DFT results

compound	system	method	distance between Ni and its nearest neighbor C in the +2 charge state [angstrom]
3C-silicon carbide	Ni_i center	r²SCAN	1.94